First-principles data

clean Al(111), C atom (in C4H10Ga; bonded to 2 H, C and Ga; one of 2 alike) of reacted GaEt3 (split into C4H10Ga (on Al) and C2H5 (on Al)), surface coverage 0.91 nm⁻² / r2SCAN+rVV10 (remark: other products may be lower) / min. C-H bond distance 1.09 Å / maximum C–H bond length 1.10 Å / d_C-C 1.53 Å / interatomic distance between bonded C and Ga atoms 2.00 Å / height above the topmost non-hydrogen atom of the adsorbate-free surface 3.5 Å
amorphous HfO2 with 6.7 OH per nm², C atom (in C6H17HfN2O; bonded to 2 H, N and C; 2.5 Å above the adsorbate-free surface's top heavy atom) of the adsorbed product of the step O-Hf(NEtMe)3* + H2O → O-Hf(NEtMe)2(OH)* + HNEtMe (earlier: Hf(NEtMe)4 binds at O-H and loses NEtMe as HNEtMe), coverage 0.84 per nm² / r2SCAN+rVV10 (remark: one small patch, and a learned potential made the glass; the product may have lower forms) / min. C-H bond distance 1.09 Å / maximum C–H bond length 1.10 Å / interatomic distance between bonded C and N atoms 1.46 Å / d_C-C 1.53 Å
Si(100)-(2×1) with two F atoms per dimer, one at each end, C atom (in C6H18N3Sn; bonded to 3 H and N; one of 6 alike) of reacted Sn(NMe2)4 (split into C6H18FN3Sn (with F from the slab, with no bond to the surface) and C2H6N (on Si)), surface coverage 0.85 nm⁻² / r2SCAN+rVV10 (remark: other products may be lower) / min. C-H bond distance 1.09 Å / maximum C–H bond length 1.10 Å / interatomic distance between bonded C and N atoms 1.46 Å / height above the topmost non-hydrogen atom of the adsorbate-free surface 3.2 Å
bare (101̄0) face of AlN, C atom (in C2H5; bonded to 3 H and C) of the adsorbed product of the step ZnEt2 → ZnEt* + Et*, surface coverage 1.08 nm⁻² / r2SCAN+rVV10 (remark: the product may have lower forms) / min. C-H bond distance 1.10 Å / maximum C–H bond length 1.11 Å / d_C-C 1.54 Å / height above the topmost non-hydrogen atom of the adsorbate-free surface 2.4 Å
clean Pt(111), C atom (in C4H10AlO; bonded to 3 H and C; one of 2 alike) of the adsorbed product of the step AlMe2(OiPr) → AlMe(OiPr)* + Me*, surface coverage 0.94 nm⁻² / r2SCAN+rVV10 (remark: the program warned about the relaxation's electronic state; the product may have lower forms) / min. C-H bond distance 1.09 Å / maximum C–H bond length 1.10 Å / d_C-C 1.51 Å / height above the topmost non-hydrogen atom of the adsorbate-free surface 3.5 Å
bare C54-TiSi2(001), C atom (in C9H24N3Ti; bonded to 3 H and N; C-N 1.44 Å) of reacted Ti(NEtMe)4 (split into C9H24N3Ti (on Si and Ti) and C3H8N (on Ti)), coverage 0.64 per nm² / r2SCAN+rVV10 (remark: the thin slab distorts; the surface is metastable, as it has a lower form; other products may be lower) / min. C-H bond distance 1.10 Å / maximum C–H bond length 1.12 Å / height above the topmost non-hydrogen atom of the adsorbate-free surface 2.7 Å
bare (111) face of Cu₂O, C atom (bonded to 2 H, O and C) of intact adsorbed EtOH, surface coverage 0.81 nm⁻² / r2SCAN+rVV10 (remark: another termination may be more stable; the surface is metastable, as it has a lower form; includes a rearrangement of the slab) / min. C-H bond distance 1.09 Å / maximum C–H bond length 1.10 Å / interatomic distance between bonded C and O atoms 1.45 Å / d_C-C 1.50 Å / height above the topmost non-hydrogen atom of the adsorbate-free surface 2.2 Å
hydroxylated wurtzite ZnO(10-10), with 3.0 terminal OH, 3.0 bridging OH and 3.0 H2O per nm², C atom (in C2H6Al; bonded to 3 H and Al; one of 2 alike) of the adsorbed product of the step O-H* + AlMe3 → O-AlMe2* + CH4, coverage 0.75 per nm² / r2SCAN+rVV10 (remark: the product may have lower forms) / min. C-H bond distance 1.09 Å / maximum C–H bond length 1.10 Å / interatomic distance between bonded C and Al atoms 1.96 Å / height above the topmost non-hydrogen atom of the adsorbate-free surface 2.0 Å
α-cristobalite SiO₂(101) slab with single (Q3) silanols at a coverage of 4.9 nm⁻², C atom (in a molecule with no bond to the surface; bonded to 3 H and N; one of 8 alike) of intact adsorbed Mo(NMe2)4, surface coverage 0.61 nm⁻² / r2SCAN+rVV10 / min. C-H bond distance 1.09 Å / maximum C–H bond length 1.10 Å / interatomic distance between bonded C and N atoms 1.45 Å / height above the topmost non-hydrogen atom of the adsorbate-free surface 3.4 Å
hydroxylated (001) surface of monoclinic ZrO₂ with 7.5 bridging OH groups per nm², C atom (in C4H10Al; bonded to 3 H and C; one of 2 alike) of the adsorbed product of the step O-H* + AlEt3 → O-AlEt2* + C2H6, surface coverage 0.93 nm⁻² / r2SCAN+rVV10 (remark: the product may have lower forms) / min. C-H bond distance 1.09 Å / maximum C–H bond length 1.10 Å / d_C-C 1.54 Å / height above the topmost non-hydrogen atom of the adsorbate-free surface 2.7 Å
bare TiN(100), C atom (in C2H6N; bonded to 3 H and N; one of 2 alike) of the adsorbed product of the step SiH(NMe2)3 → SiH(NMe2)2* + NMe2*, coverage 0.86 per nm² / r2SCAN+rVV10 (remark: the program warned about the relaxation's electronic state; the product may have lower forms) / min. C-H bond distance 1.10 Å / maximum C–H bond length 1.11 Å / interatomic distance between bonded C and N atoms 1.44 Å / height above the topmost non-hydrogen atom of the adsorbate-free surface 2.9 Å
clean Re(0001), C atom (in C3H9Si; bonded to 3 H and Si; one of 2 alike) of the adsorbed product of the step SiMe3(NMe2) → SiMe3* + NMe2*, surface coverage 0.95 nm⁻² / r2SCAN+rVV10 (remark: the product may have lower forms) / min. C-H bond distance 1.09 Å / maximum C–H bond length 1.10 Å / interatomic distance between bonded C and Si atoms 1.91 Å / height above the topmost non-hydrogen atom of the adsorbate-free surface 3.2 Å
clean Cu(111), C atom (bonded to 3 H and N; one of 2 alike) of intact adsorbed (3-dimethylaminopropyl)dimethylindium, surface coverage 1.14 nm⁻² / r2SCAN+rVV10 (remark: partly dissociated, with a bond stretched by over 18%; at best metastable, as a reacted form is lower) / min. C-H bond distance 1.09 Å / maximum C–H bond length 1.10 Å / interatomic distance between bonded C and N atoms 1.47 Å / height above the topmost non-hydrogen atom of the adsorbate-free surface 2.8 Å
clean Ir(111), C atom (in C8H20N2Si; bonded to 2 H, N and C; one of 4 alike) of reacted SiH2(NEt2)2 (split into C8H20N2Si (on Ir) and 2 × H (on Ir)), surface coverage 0.63 nm⁻² / r2SCAN+rVV10 (remark: other products may be lower) / min. C-H bond distance 1.09 Å / maximum C–H bond length 1.10 Å / interatomic distance between bonded C and N atoms 1.47 Å / d_C-C 1.52 Å / height above the topmost non-hydrogen atom of the adsorbate-free surface 4.6 Å
hydroxylated α-Al2O3(0001), with 15.3 bridging OH per nm², C atom (in a molecule with no bond to the surface; bonded to 3 H and N; one of 6 alike) of intact adsorbed SiH(NMe2)3, coverage 0.73 per nm² / r2SCAN+rVV10 / min. C-H bond distance 1.09 Å / maximum C–H bond length 1.10 Å / interatomic distance between bonded C and N atoms 1.47 Å / height above the topmost non-hydrogen atom of the adsorbate-free surface 2.8 Å
Ru(0001) with one hcp-bound O atom per four top-layer Ru atoms (2×2 periodicity), C atom (bonded to 3 H and Zn; one of 2 alike) of intact adsorbed ZnMe2, surface coverage 0.99 nm⁻² / r2SCAN+rVV10 (remark: at best metastable, as a reacted form is lower) / min. C-H bond distance 1.09 Å / maximum C–H bond length 1.12 Å / interatomic distance between bonded C and Zn atoms 1.95 Å / height above the topmost non-hydrogen atom of the adsorbate-free surface 1.8 Å
bare Co(0001), C atom (bonded to 2 H and C, and to 2 Co of the surface; one of 2 alike) of intact adsorbed C2H4, coverage 1.19 per nm² / r2SCAN+rVV10 / min. C-H bond distance 1.09 Å / maximum C–H bond length 1.12 Å / d_C-C 1.46 Å / shortest C–Co bond length to the surface 2.06 Å / maximum C–Co bond distance to the substrate 2.25 Å / height above the topmost non-hydrogen atom of the adsorbate-free surface 1.8 Å
hydroxylated rutile SnO₂(110) with 4.7 terminal and 4.7 bridging OH per nm², C atom (in C4H12N2Sn; bonded to 3 H and N; one of 4 alike) of the adsorbed product of the step O-H* + O-Sn(NMe2)3* → (O)2Sn(NMe2)2* + HNMe2 (earlier: Sn(NMe2)4 binds at O-H and loses NMe2 as HNMe2), surface coverage 0.78 nm⁻² / r2SCAN+rVV10 (remark: the product may have lower forms) / min. C-H bond distance 1.09 Å / maximum C–H bond length 1.10 Å / interatomic distance between bonded C and N atoms 1.45 Å / height above the topmost non-hydrogen atom of the adsorbate-free surface 2.9 Å
beta-Si₃N₄ (0001) (clean surface), C atom (in C2H6N; bonded to 3 H and N; 2.3 Å above the adsorbate-free surface's top heavy atom) of reacted Ti(NMe2)4 (split into C6H18N3Ti (on N and Si) and C2H6N (on Si)), surface coverage 0.67 nm⁻² / r2SCAN+rVV10 (remark: the surface is metastable, as it has a lower form; other products may be lower) / min. C-H bond distance 1.09 Å / maximum C–H bond length 1.10 Å / interatomic distance between bonded C and N atoms 1.47 Å